compound & space group & system & functional & remark & result \\
\hline
Sr2GeO4 (strontium orthogermanate) & No. 14 & B on the Ge site (B_Ge), substitution level 1/4 & DFT (LDA) & - & total magnetic moment per cell 1 μB; maximum local spin moment 0.574 μB \\
LaAuO3 & P21/m & (100) surface, 3.8 Å film & DFT-HSE06 & - & average nearest-neighbor distance ⟨d_NN⟩ 2.036 angstrom; slab thickness between the outermost nuclei 2.163 angstrom; shortest interatomic distance 1.967 angstrom \\
Sc2GaAlN4 & No. 12 & (010) face, 4.6 Å slab & DFT-PBEsol & - & electron affinity χ 3.27 eV \\
CsCeS2 & No. 166 & - & MACE-MPA-0 (machine-learned potential) & - & atomic volume 31.8 Å^3/atom \\
CrZrCN & No. 160 & (11-20) face, 6.3 Å slab & DFT-r2SCAN & not the ground state & mean density of states in a window of roughly ±0.2 eV centred on E_F 0.426 states/eV per atom; spin polarization ratio near the Fermi energy 20.69 %; maximum local spin moment 2.082 μB \\
Ta3Nb8 & No. 12 & (001) face, 6.2 Å slab & DFT-HSE06 & - & computed band gap 0.00 eV \\
NiBi2O6 & Pnnm & neutral O vacancy (site 1 of 2), 36-atom cell & DFT-HSE06 & - & mean density of states in a window of roughly ±0.4 eV centred on E_F 0.091 states/eV per atom \\
Nb5WC3N3 & No. 156 & neutral C-site vacancy (V_C) (site 1 of 3), vs. pure elements, 48 atoms/cell & DFT-r2SCAN & - & energy of formation 1.33 eV \\